Calculated properties

Au3RhY4 (P4/mmm, no. 123) by r2SCAN meta-GGA => states at Fermi level with spin-orbit coupling 0.55 per eV per atom
PtRh3Ba2Sb4 (P-4m2, no. 115) by r2SCAN meta-GGA => states at Fermi level with spin-orbit coupling 0.55 per eV per atom
Au3Bi5Sb (P31m) by r2SCAN+rVV10 => states at Fermi level with spin-orbit coupling 0.50 per eV per atom
Hf4Fe2In5 (P2/m) by r2SCAN meta-GGA => states at Fermi level with spin-orbit coupling 0.41 per eV per atom
Pt2CaGe2 (P4/nmm, no. 129) by r2SCAN meta-GGA => states at Fermi level with spin-orbit coupling 0.42 per eV per atom
IrRh2Fe (I4/mmm, no. 139) by r2SCAN meta-GGA => states at Fermi level with spin-orbit coupling 0.57 per eV per atom, cohesive energy with spin-orbit coupling 5.49 eV/atom
SnV6O12 (R-3) by r2SCAN+U => states at Fermi level with spin-orbit coupling 0.25 per eV per atom
Bi5Ga2In5 (C2/m, no. 12) by r2SCAN+rVV10 => states at Fermi level with spin-orbit coupling 0.42 per eV per atom
Cu4Pt5W (P4/mmm, no. 123) by r2SCAN meta-GGA => states at Fermi level with spin-orbit coupling 0.63 per eV per atom, cohesive energy with spin-orbit coupling 5.07 eV/atom
Sn3Pd4La2 (Cmce, no. 64) by r2SCAN meta-GGA => states at Fermi level with spin-orbit coupling 0.36 per eV per atom
Sn2AgCa3 (Pnma, no. 62) by r2SCAN meta-GGA => states at Fermi level with spin-orbit coupling 0.41 per eV per atom
RuSrRa2O6 (Fm-3m, no. 225) by r2SCAN meta-GGA => states at Fermi level with spin-orbit coupling 0.54 per eV per atom